Relaxed structures from a DFT study of Mo on Pt's site at the 1/2⟨110⟩ 60° dislocation in Pt (Fm-3m)

They can include metastable forms and reference structures, such as a clean host or a free molecule. Learned potentials proposed many of the starting structures, and made any amorphous part.

The defect in the dipole's cell (MoPt629), relaxed in PBEsol with the first 426 atoms held:
630
Lattice="42.2779 0 -0.6929 1.1936 27.1104 0.6847 0 0 8.3149" pbc="T T T"
Pt 40.86 10.074 -0.264
Pt 42.398 12.442 -0.335
Pt 39.259 14.587 -0.259
Pt 14.929 1.365 -0.198
Pt 25.012 7.633 -0.173
Pt 39.349 7.726 -0.17
Pt 36.134 9.88 -0.16
Pt 37.696 12.225 -0.211
Pt 41.211 3.319 -0.053
Pt 37.839 5.403 -0.083
Pt 29.799 7.508 -0.136
Pt 34.577 7.553 -0.115
Pt 31.403 9.778 -0.118
Pt 26.667 9.852 -0.117
Pt 28.278 12.093 -0.078
Pt 32.986 12.081 -0.124
Pt 39.685 1.034 0.012
Pt 23.578 12.271 -0.046
Pt 20.491 14.74 0.061
Pt 6.497 8.136 0.16
Pt 19.104 19.406 0.208
Pt 3.283 10.302 0.276
Pt 1.832 7.935 0.397
Pt 3.902 3.552 0.641
Pt 0.425 5.613 0.55
Pt 2.385 1.282 0.67
Pt 5.384 5.79 0.67
Pt 7.409 1.505 0.841
Pt 42.799 23.824 0.782
Pt 41.306 21.53 0.872
Pt 17.409 1.259 1.143
Pt 40.049 12.33 1.115
Pt 41.607 14.702 1.062
Pt 12.444 1.446 1.191
Pt 19.124 3.394 1.151
Pt 9.064 3.68 1.159
Pt 20.866 5.542 1.173
Pt 15.929 5.752 1.247
Pt 27.405 7.556 1.227
Pt 22.625 7.728 1.214
Pt 41.734 7.829 1.162
Pt 38.498 9.97 1.181
Pt 35.341 12.139 1.224
Pt 36.91 14.479 1.191
Pt 14.135 3.605 1.255
Pt 35.419 5.313 1.308
Pt 40.266 5.507 1.277
Pt 10.762 5.854 1.346
Pt 32.19 7.507 1.269
Pt 36.963 7.631 1.253
Pt 17.899 7.949 1.26
Pt 13.284 8.148 1.343
Pt 29.034 9.793 1.27
Pt 33.769 9.811 1.255
Pt 24.306 9.941 1.27
Pt 19.616 10.17 1.302
Pt 30.632 12.061 1.289
Pt 25.925 12.167 1.324
Pt 42.171 1.156 1.377
Pt 38.747 3.204 1.353
Pt 8.763 8.133 1.436
Pt 14.958 10.408 1.369
Pt 21.236 12.392 1.36
Pt 16.558 12.638 1.411
Pt 22.828 14.614 1.423
Pt 2.049 26.11 1.411
Pt 7.009 26.345 1.436
Pt 10.299 10.499 1.458
Pt 11.866 12.784 1.473
Pt 18.149 14.861 1.467
Pt 13.451 15.044 1.499
Pt 8.742 15.061 1.545
Pt 19.773 17.083 1.526
Pt 15.062 17.283 1.539
Pt 10.327 17.362 1.539
Pt 7.154 19.589 1.536
Pt 3.893 21.74 1.505
Pt 8.726 21.892 1.52
Pt 5.439 24.047 1.453
Pt 5.625 10.413 1.583
Pt 7.17 12.741 1.56
Pt 4.032 14.919 1.631
Pt 5.595 17.263 1.58
Pt 2.381 19.417 1.591
Pt 16.719 19.502 1.596
Pt 11.931 19.631 1.558
Pt 13.566 21.857 1.617
Pt 10.327 24.161 1.561
Pt 4.186 8.041 1.68
Pt 0.937 10.184 1.742
Pt 2.468 12.557 1.679
Pt 0.869 17.07 1.684
Pt 18.426 21.693 1.653
Pt 15.229 24.049 1.711
Pt 11.971 26.372 1.709
Pt 16.908 26.219 1.792
Pt 2.878 5.714 1.933
Pt 1.406 3.435 2.005
Pt 4.893 1.414 2.082
Pt 41.839 25.987 2.124
Pt 6.46 3.672 2.175
Pt 42.273 19.314 2.337
Pt 42.398 12.442 2.437
Pt 40.791 16.959 2.449
Pt 9.943 1.492 2.474
Pt 40.859 10.074 2.507
Pt 39.259 14.587 2.513
Pt 14.929 1.365 2.573
Pt 16.637 3.508 2.587
Pt 18.411 5.65 2.59
Pt 8.079 5.824 2.644
Pt 29.799 7.508 2.636
Pt 25.012 7.633 2.599
Pt 39.349 7.726 2.602
Pt 20.252 7.835 2.617
Pt 36.134 9.88 2.612
Pt 32.986 12.081 2.648
Pt 37.696 12.225 2.561
Pt 41.211 3.319 2.719
Pt 11.615 3.668 2.662
Pt 37.839 5.403 2.688
Pt 13.394 5.828 2.683
Pt 34.577 7.553 2.657
Pt 15.576 8.061 2.684
Pt 31.403 9.778 2.654
Pt 26.667 9.852 2.654
Pt 21.955 10.049 2.667
Pt 17.285 10.295 2.717
Pt 28.278 12.093 2.694
Pt 23.578 12.271 2.726
Pt 39.685 1.034 2.783
Pt 11.017 8.177 2.773
Pt 12.629 10.482 2.798
Pt 18.898 12.518 2.77
Pt 14.214 12.732 2.826
Pt 20.491 14.74 2.833
Pt 2.986 23.939 2.84
Pt 4.534 26.236 2.789
Pt 6.497 8.136 2.932
Pt 7.97 10.47 2.898
Pt 9.519 12.784 2.899
Pt 15.803 14.967 2.87
Pt 11.096 15.078 2.904
Pt 17.423 17.193 2.923
Pt 7.96 17.331 2.938
Pt 12.695 17.344 2.923
Pt 4.767 19.512 2.939
Pt 9.541 19.634 2.925
Pt 1.466 21.637 2.916
Pt 6.312 21.83 2.886
Pt 11.142 21.902 2.95
Pt 7.883 24.131 2.87
Pt 9.486 26.403 2.935
Pt 3.283 10.302 3.048
Pt 4.817 12.664 3.001
Pt 6.387 15.004 2.968
Pt 3.231 17.173 3.01
Pt 19.104 19.406 2.98
Pt 14.325 19.58 2.967
Pt 15.994 21.783 3.035
Pt 12.779 24.121 3.044
Pt 1.679 14.814 3.077
Pt 17.681 23.958 3.103
Pt 1.832 7.935 3.169
Pt 14.443 26.308 3.173
Pt 0.425 5.613 3.322
Pt 2.385 1.282 3.441
Pt 3.902 3.552 3.412
Pt 5.385 5.79 3.442
Pt 7.409 1.505 3.613
Pt 41.306 21.53 3.643
Pt 42.799 23.824 3.553
Pt 41.607 14.702 3.833
Pt 17.409 1.259 3.915
Pt 19.124 3.394 3.923
Pt 9.064 3.68 3.931
Pt 20.866 5.543 3.944
Pt 41.734 7.829 3.933
Pt 40.049 12.33 3.886
Pt 12.444 1.446 3.963
Pt 14.135 3.605 4.027
Pt 40.266 5.507 4.048
Pt 15.929 5.752 4.018
Pt 32.19 7.507 4.04
Pt 27.405 7.556 3.998
Pt 36.963 7.631 4.025
Pt 22.625 7.728 3.986
Pt 17.9 7.949 4.032
Pt 29.034 9.793 4.042
Pt 33.769 9.811 4.026
Pt 24.306 9.941 4.042
Pt 38.498 9.97 3.953
Pt 35.341 12.139 3.996
Pt 36.91 14.479 3.962
Pt 42.171 1.156 4.149
Pt 38.747 3.204 4.125
Pt 35.419 5.313 4.079
Pt 10.763 5.854 4.118
Pt 13.284 8.148 4.114
Pt 19.616 10.17 4.074
Pt 14.958 10.408 4.14
Pt 30.632 12.061 4.061
Pt 25.925 12.167 4.095
Pt 21.236 12.392 4.132
Pt 8.763 8.133 4.208
Pt 10.299 10.499 4.23
Pt 16.558 12.638 4.183
Pt 11.866 12.784 4.245
Pt 22.828 14.614 4.195
Pt 18.149 14.861 4.239
Pt 5.439 24.047 4.225
Pt 2.049 26.11 4.182
Pt 7.009 26.345 4.208
Pt 7.17 12.741 4.331
Pt 13.451 15.044 4.271
Pt 8.742 15.061 4.316
Pt 19.773 17.083 4.298
Pt 15.062 17.283 4.311
Pt 10.327 17.362 4.311
Pt 7.153 19.589 4.308
Pt 11.931 19.631 4.33
Pt 3.893 21.74 4.277
Pt 8.726 21.892 4.292
Pt 10.327 24.161 4.332
Pt 5.625 10.413 4.355
Pt 2.468 12.557 4.45
Pt 4.032 14.919 4.403
Pt 5.595 17.263 4.352
Pt 2.381 19.417 4.362
Pt 16.719 19.502 4.367
Pt 18.426 21.693 4.425
Pt 13.566 21.857 4.389
Pt 4.186 8.041 4.452
Pt 0.937 10.184 4.514
Pt 0.869 17.07 4.456
Pt 15.229 24.049 4.482
Pt 11.971 26.372 4.48
Pt 16.908 26.219 4.564
Pt 2.878 5.714 4.705
Pt 1.406 3.435 4.777
Pt 4.894 1.414 4.854
Pt 6.46 3.672 4.947
Pt 41.839 25.987 4.895
Pt 42.273 19.314 5.109
Pt 9.943 1.492 5.246
Pt 42.398 12.442 5.208
Pt 40.791 16.959 5.22
Pt 14.929 1.365 5.345
Pt 40.859 10.074 5.279
Pt 37.696 12.225 5.332
Pt 39.259 14.587 5.284
Pt 16.638 3.508 5.359
Pt 11.615 3.668 5.433
Pt 18.412 5.65 5.362
Pt 8.079 5.824 5.416
Pt 29.799 7.508 5.408
Pt 25.012 7.633 5.37
Pt 34.577 7.553 5.428
Pt 39.349 7.726 5.373
Pt 20.252 7.835 5.389
Pt 31.403 9.778 5.425
Pt 26.667 9.852 5.426
Pt 36.134 9.88 5.384
Pt 21.955 10.049 5.439
Pt 32.986 12.081 5.419
Pt 41.211 3.319 5.491
Pt 37.839 5.403 5.46
Pt 13.394 5.828 5.455
Pt 15.576 8.061 5.456
Pt 11.017 8.177 5.545
Pt 17.285 10.295 5.489
Pt 28.278 12.093 5.466
Pt 23.578 12.271 5.498
Pt 18.898 12.518 5.542
Pt 39.685 1.034 5.555
Pt 12.629 10.482 5.569
Pt 14.214 12.732 5.597
Pt 20.491 14.74 5.604
Pt 15.803 14.967 5.641
Pt 2.986 23.939 5.612
Pt 7.883 24.131 5.642
Pt 4.534 26.236 5.56
Pt 6.497 8.136 5.703
Pt 7.97 10.47 5.67
Pt 9.519 12.784 5.67
Pt 6.387 15.004 5.739
Pt 11.096 15.078 5.675
Pt 17.423 17.193 5.695
Pt 7.96 17.331 5.71
Pt 12.695 17.344 5.695
Pt 4.767 19.512 5.711
Pt 9.541 19.634 5.697
Pt 14.325 19.58 5.739
Pt 1.465 21.637 5.688
Pt 6.312 21.83 5.658
Pt 11.142 21.902 5.722
Pt 9.486 26.403 5.706
Pt 3.283 10.302 5.819
Pt 4.817 12.664 5.772
Pt 1.679 14.814 5.848
Pt 3.231 17.173 5.782
Pt 19.104 19.406 5.751
Pt 15.994 21.783 5.807
Pt 12.779 24.121 5.815
Pt 1.832 7.935 5.94
Pt 17.68 23.958 5.875
Pt 14.443 26.308 5.944
Pt 0.425 5.613 6.093
Pt 2.385 1.282 6.213
Pt 3.902 3.552 6.184
Pt 5.385 5.79 6.213
Pt 42.799 23.824 6.325
Pt 7.409 1.505 6.384
Pt 41.306 21.53 6.415
Pt 41.607 14.702 6.605
Pt 17.409 1.259 6.687
Pt 12.444 1.446 6.735
Pt 19.124 3.394 6.695
Pt 9.064 3.68 6.702
Pt 20.866 5.543 6.716
Pt 41.734 7.829 6.705
Pt 38.498 9.97 6.725
Pt 40.049 12.33 6.658
Pt 36.91 14.479 6.734
Pt 14.135 3.605 6.798
Pt 40.266 5.507 6.82
Pt 15.929 5.752 6.79
Pt 32.19 7.507 6.812
Pt 27.405 7.556 6.77
Pt 36.963 7.631 6.797
Pt 22.625 7.728 6.758
Pt 17.9 7.949 6.803
Pt 29.034 9.793 6.814
Pt 33.769 9.811 6.798
Pt 24.306 9.941 6.814
Pt 19.616 10.17 6.846
Pt 30.632 12.061 6.832
Pt 35.341 12.139 6.768
Pt 42.171 1.156 6.921
Pt 38.747 3.204 6.897
Pt 35.419 5.313 6.851
Pt 10.762 5.854 6.889
Pt 13.284 8.148 6.886
Pt 14.958 10.408 6.912
Pt 25.925 12.167 6.867
Pt 21.236 12.392 6.904
Pt 8.763 8.133 6.98
Pt 10.299 10.499 7.002
Pt 16.558 12.638 6.954
Pt 11.866 12.784 7.017
Pt 22.828 14.614 6.966
Pt 18.149 14.861 7.011
Pt 13.451 15.044 7.042
Pt 3.893 21.74 7.048
Pt 5.439 24.047 6.996
Pt 2.049 26.11 6.954
Pt 7.009 26.345 6.979
Pt 5.625 10.413 7.126
Pt 7.17 12.741 7.103
Pt 8.742 15.061 7.088
Pt 19.773 17.083 7.07
Pt 5.595 17.263 7.123
Pt 15.062 17.283 7.083
Pt 10.327 17.362 7.083
Pt 2.381 19.417 7.134
Pt 16.719 19.502 7.139
Pt 7.153 19.589 7.08
Pt 11.931 19.631 7.101
Pt 8.726 21.892 7.063
Pt 10.327 24.161 7.104
Pt 4.186 8.041 7.224
Pt 2.468 12.557 7.222
Pt 4.032 14.919 7.174
Pt 0.869 17.07 7.227
Pt 18.426 21.693 7.196
Pt 13.566 21.857 7.16
Pt 0.937 10.184 7.286
Pt 15.229 24.049 7.254
Pt 16.908 26.219 7.336
Pt 11.971 26.372 7.252
Pt 1.406 3.435 7.549
Pt 2.878 5.714 7.477
Pt 4.893 1.414 7.625
Pt 6.46 3.672 7.718
Pt 41.839 25.987 7.667
Pt 42.273 19.314 7.88
Pt 9.943 1.492 8.018
Pt 40.791 16.959 7.992
Pt 16.637 3.508 8.131
Pt 18.411 5.65 8.134
Pt 11.615 3.668 8.205
Pt 8.079 5.824 8.187
Pt 13.393 5.828 8.227
Pt 20.252 7.835 8.16
Pt 15.576 8.061 8.227
Pt 21.955 10.049 8.211
Pt 11.017 8.177 8.317
Pt 17.285 10.295 8.261
Pt 12.629 10.482 8.341
Pt 18.898 12.518 8.314
Pt 4.533 26.236 8.332
Pt 7.97 10.47 8.442
Pt 14.214 12.732 8.369
Pt 9.519 12.784 8.442
Pt 15.803 14.967 8.413
Pt 11.096 15.078 8.447
Pt 6.312 21.83 8.429
Pt 2.986 23.939 8.384
Pt 7.883 24.131 8.414
Pt 4.817 12.664 8.544
Pt 6.387 15.004 8.511
Pt 17.423 17.193 8.467
Pt 7.96 17.331 8.482
Pt 12.695 17.344 8.467
Pt 4.767 19.512 8.483
Pt 9.541 19.634 8.468
Pt 14.325 19.58 8.511
Pt 1.465 21.637 8.46
Pt 11.142 21.902 8.493
Pt 9.485 26.403 8.478
Pt 1.679 14.814 8.62
Pt 3.231 17.173 8.554
Pt 15.994 21.783 8.578
Pt 17.68 23.958 8.647
Pt 12.779 24.121 8.587
Pt 14.443 26.308 8.716
Pt 24.83 0.912 -0.36
Pt 29.757 0.775 -0.299
Pt 19.889 1.137 -0.294
Pt 26.5 3.088 -0.285
Pt 28.162 5.282 -0.196
Pt 23.303 5.441 -0.229
Pt 31.406 2.983 -0.146
Pt 33.005 5.252 -0.099
Pt 29.863 14.35 -0.052
Pt 34.559 14.404 -0.14
Pt 34.719 0.795 -0.027
Pt 36.297 3.095 -0.032
Pt 25.167 14.497 0.011
Pt 31.43 16.636 -0.037
Pt 32.958 19.014 -0.012
Pt 26.764 16.726 0.056
Pt 22.11 16.965 0.121
Pt 28.437 18.975 0.082
Pt 31.007 21.289 0.088
Pt 23.827 19.19 0.167
Pt 25.834 21.391 0.181
Pt 20.872 21.593 0.25
Pt 27.663 23.52 0.167
Pt 32.616 23.468 0.231
Pt 29.31 25.673 0.221
Pt 22.621 23.739 0.271
Pt 24.335 25.869 0.284
Pt 19.376 26.112 0.374
Pt 34.292 25.637 0.546
Pt 36.334 21.361 0.721
Pt 39.344 25.861 0.746
Pt 37.824 23.594 0.761
Pt 27.289 0.836 1.03
Pt 39.896 19.209 1.02
Pt 22.364 1.014 1.052
Pt 28.946 3.025 1.146
Pt 24.05 3.173 1.095
Pt 38.444 16.843 1.144
Pt 32.248 0.747 1.244
Pt 30.588 5.239 1.241
Pt 25.732 5.357 1.159
Pt 33.852 3.012 1.317
Pt 32.212 14.354 1.293
Pt 33.758 16.678 1.293
Pt 35.227 19.018 1.261
Pt 37.199 0.905 1.4
Pt 27.511 14.399 1.368
Pt 29.096 16.64 1.397
Pt 30.696 18.949 1.43
Pt 24.438 16.841 1.479
Pt 26.146 19.073 1.515
Pt 28.343 21.283 1.533
Pt 33.638 21.333 1.528
Pt 30.125 23.456 1.505
Pt 21.476 19.301 1.579
Pt 23.327 21.489 1.607
Pt 25.11 23.624 1.613
Pt 26.827 25.76 1.627
Pt 20.136 23.853 1.693
Pt 31.783 25.668 1.709
Pt 21.851 25.99 1.715
Pt 35.26 23.481 1.986
Pt 36.835 25.728 2.094
Pt 38.85 21.431 2.246
Pt 40.327 23.709 2.182
Pt 24.834 0.907 2.411
Pt 29.757 0.785 2.473
Pt 19.888 1.137 2.478
Pt 26.491 3.107 2.487
Pt 21.594 3.277 2.5
Pt 23.304 5.44 2.543
Pt 37.54 19.105 2.51
Pt 31.405 2.987 2.626
Pt 28.163 5.286 2.576
Pt 34.559 14.406 2.632
Pt 36.102 16.736 2.609
Pt 34.728 0.798 2.746
Pt 36.296 3.096 2.739
Pt 33.006 5.25 2.671
Pt 29.862 14.346 2.72
Pt 31.432 16.631 2.733
Pt 25.166 14.496 2.783
Pt 26.763 16.72 2.828
Pt 32.958 19.018 2.754
Pt 22.11 16.965 2.893
Pt 28.433 18.962 2.859
Pt 23.826 19.189 2.939
Pt 30.954 21.285 2.88
Pt 25.807 21.383 2.956
Pt 20.865 21.592 3.023
Pt 27.623 23.521 2.954
Pt 32.648 23.474 3.014
Pt 22.601 23.739 3.044
Pt 29.304 25.691 3.008
Pt 24.337 25.863 3.055
Pt 19.376 26.111 3.147
Pt 34.324 25.643 3.323
Pt 36.336 21.365 3.491
Pt 37.839 23.595 3.532
Pt 39.35 25.863 3.519
Pt 27.288 0.84 3.794
Pt 22.364 1.015 3.819
Pt 39.896 19.209 3.792
Pt 28.949 3.027 3.916
Pt 24.05 3.173 3.868
Pt 25.733 5.356 3.936
Pt 38.444 16.843 3.915
Pt 32.255 0.751 4.015
Pt 30.589 5.24 4.014
Pt 35.227 19.021 4.031
Pt 33.854 3.013 4.09
Pt 27.511 14.398 4.14
Pt 32.212 14.355 4.065
Pt 33.758 16.679 4.064
Pt 37.197 0.903 4.174
Pt 29.096 16.639 4.169
Pt 30.7 18.947 4.192
Pt 24.438 16.841 4.251
Pt 26.146 19.073 4.291
Pt 28.349 21.286 4.287
Pt 33.637 21.335 4.304
Pt 21.477 19.302 4.352
Pt 23.333 21.492 4.38
Pt 30.127 23.48 4.362
Pt 25.118 23.625 4.385
Pt 26.835 25.756 4.411
Pt 20.139 23.853 4.47
Pt 31.8 25.677 4.464
Pt 21.853 25.99 4.487
Pt 35.26 23.476 4.762
Pt 36.829 25.724 4.867
Pt 38.848 21.431 5.019
Pt 40.326 23.708 4.956
Pt 29.763 0.784 5.244
Pt 24.831 0.912 5.179
Pt 19.889 1.137 5.25
Pt 26.502 3.088 5.26
Pt 21.595 3.277 5.272
Pt 28.163 5.282 5.348
Pt 23.303 5.441 5.315
Pt 37.541 19.104 5.28
Pt 31.41 2.987 5.399
Pt 33.006 5.253 5.443
Pt 34.559 14.405 5.403
Pt 36.102 16.735 5.379
Pt 34.717 0.794 5.519
Pt 36.297 3.094 5.51
Pt 29.863 14.35 5.492
Pt 31.43 16.636 5.504
Pt 32.96 19.017 5.522
Pt 25.167 14.497 5.554
Pt 26.765 16.725 5.6
Pt 28.437 18.974 5.633
Pt 22.109 16.965 5.664
Pt 23.827 19.191 5.711
Pt 30.963 21.293 5.663
Pt 25.847 21.396 5.727
Pt 27.695 23.524 5.746
Pt 20.875 21.595 5.795
Pt 32.584 23.463 5.799
Pt 22.625 23.74 5.816
Pt 29.327 25.679 5.798
Pt 24.338 25.87 5.825
Pt 19.376 26.112 5.919
Pt 34.287 25.632 6.095
Pt 36.337 21.359 6.264
Pt 37.822 23.594 6.306
Pt 39.342 25.86 6.291
Pt 27.293 0.824 6.57
Pt 22.364 1.016 6.593
Pt 24.052 3.174 6.639
Pt 39.896 19.209 6.564
Pt 28.951 3.023 6.689
Pt 25.735 5.352 6.704
Pt 38.444 16.843 6.687
Pt 32.246 0.749 6.788
Pt 30.589 5.239 6.785
Pt 32.212 14.357 6.837
Pt 33.757 16.678 6.836
Pt 35.228 19.011 6.803
Pt 37.194 0.903 6.944
Pt 33.86 3.021 6.861
Pt 27.512 14.401 6.911
Pt 29.098 16.645 6.941
Pt 24.437 16.839 7.022
Pt 30.708 18.945 6.966
Pt 26.145 19.077 7.059
Pt 21.477 19.303 7.122
Pt 28.419 21.306 7.072
Pt 33.657 21.317 7.065
Pt 23.347 21.491 7.15
Mo 30.104 23.436 7.111
Pt 25.134 23.629 7.153
Pt 20.144 23.853 7.238
Pt 31.735 25.636 7.236
Pt 26.815 25.771 7.175
Pt 21.854 25.99 7.258
Pt 35.243 23.476 7.527
Pt 36.82 25.725 7.637
Pt 40.323 23.708 7.726
Pt 38.847 21.431 7.79
Pt 21.595 3.277 8.044
Pt 37.54 19.104 8.053
Pt 36.102 16.734 8.152
